DFT results

When CaNiAlSi2 (I-4m2) is calculated with DFT (PBEsol), the B_0 is 102 GPa.
We ran PET-OMat-S (machine-learned potential) on Al3Ga2NPAs3 (Cm) and found that its B_0 is 76 GPa.
When Fe2PtPd (Cmmm) is calculated with EAM (force field), the B_0 is 194 GPa.
When LaNiCu2 (R3m) is calculated with PET-OMat-S (machine-learned potential), the B_0 is 79 GPa.
We ran hybrid DFT (HSE06) on Ta2AuMg (P4/mmm) and found that its B_0 is 140 GPa.
When Ti2V2C3 (I4/mmm) is calculated with DFT (PBEsol), the B_0 is 249 GPa.
When Na3VS2Se2 (Fmm2) is calculated with DFT (PBEsol), the B_0 is 25 GPa.
We ran DFT (PBEsol) on Ni3O8 (R-3) (remark: not the ground state) and found that its B_0 is 154 GPa.
We ran MACE-MPA-0 (machine-learned potential) on Z phase (TaCrN) and found that its B_0 is 267 GPa.
We ran PET-OMAD-S+D3(BJ) (machine-learned potential) on Li2Al2SSe3 (C2) and found that its B_0 is 44 GPa.
We ran DFT (PBEsol) on ordered Ga0.5Al0.5N (P3m1) and found that its B_0 is 196 GPa.
When Sr2PbS3 (P-3m1) is calculated with DFT (PBEsol), the B_0 is 55 GPa.
We ran DFT (PBEsol) on WMoIrCu (Pmmm) and found that its B_0 is 291 GPa.
When In2Al2NSb3 (Pmm2) is calculated with DFT (PBEsol), the B_0 is 61 GPa.
When ordered In0.5Al0.5Y2Zn (R-3m) is calculated with DFT (PBEsol), the B_0 is 67 GPa.
We ran rVV10 on ordered Hf0.25Zr0.75S0.75Se1.25 (P3m1) and found that its B_0 is 37 GPa.
When YCuSnSe3 (Ama2) is calculated with DFT (r2SCAN), the B_0 is 38 GPa.
When NbHfTaC3 (Imm2) is calculated with DFT (PBEsol), the B_0 is 305 GPa.
When ordered PbHgS1.5Se0.5 (R-3m) is calculated with PET-OMAD-S (machine-learned potential), the B_0 is 63 GPa.
When ZrNbAs2 (P63mc) is calculated with DFT (PBEsol), the B_0 is 144 GPa.
We ran PET-OMAD-S (machine-learned potential) on LaYSc2Au4In4 (C2/m) and found that its B_0 is 81 GPa.
When scandium sesquiselenide (C2/c) is calculated with PET-OMAD-S (machine-learned potential), the B_0 is 50 GPa.
When ordered Cs0.5Rb0.5HCl2 (I422) is calculated with vdW-DF3-opt2, the B_0 is 15 GPa.
We ran hybrid DFT (HSE06) on SrPbCu2Sb2 (P-3m1) and found that its B_0 is 53 GPa.
When Ca2Os2SiGeC (Cm) is calculated with PET-OMat-S (machine-learned potential), the B_0 is 97 GPa.
When La2ZnCu (Amm2) is calculated with DFT (PBEsol), the B_0 is 42 GPa.
We ran DFT (PBEsol) on ordered W0.25Mo0.75C (P-6m2) and found that its B_0 is 382 GPa.
When InSnSb (P3m1) is calculated with DFT-LDA, the B_0 is 47 GPa.
We ran PET-OMAD-S (machine-learned potential) on TaNb3P4 (Cm) and found that its B_0 is 183 GPa.
We ran DFT (PBEsol) on rubidium tantalate (R-3) and found that its B_0 is 74 GPa.
We ran DFT (PBEsol) on RbScPH (P63mc) and found that its B_0 is 31 GPa.
When ordered AgBTe0.5SSe0.5 (C2) is calculated with DFT (PBEsol), the B_0 is 80 GPa.